DFT results

## Sr$_{2}$NH (R$\bar{3}$m, rhombohedral), +2.4% [11$\bar{2}$0] uniaxial strain
PBEsol results
lattice constant c: 18.62 Å
density: 4.067 g/cm³
mean distance to the nearest neighbour: 2.609 Å
shortest distance from N to its first shell of neighbours: 2.551 Å
longest distance from N to its first shell of neighbours: 2.588 Å
mean transverse strain: -0.532 %

## GeSiC$_{2}$ (P$\bar{6}$m2, hexagonal), -3% [1$\bar{1}$00] uniaxial strain
PBE+D3(BJ) results
remark: doubtful
lattice constant c: 6.660 Å

## AlBAs2 (P-4m2), +1% uniaxial strain along [100]
PBEsol results
lattice constant c: 5.405 Å
density: 4.292 g/cm³
mean distance to the nearest neighbour: 2.219 Å
shortest distance from Al to its first shell of neighbours: 2.404 Å
longest distance from Al to its first shell of neighbours: 2.410 Å
mean transverse strain: -0.181 %